First-principles data

## yttrium indium gallium phosphide (Y₆In₂GaP₃) (C2/m, No. 12), +1% biaxial strain in the (010) plane
LDA results
computed band gap: 0.00 eV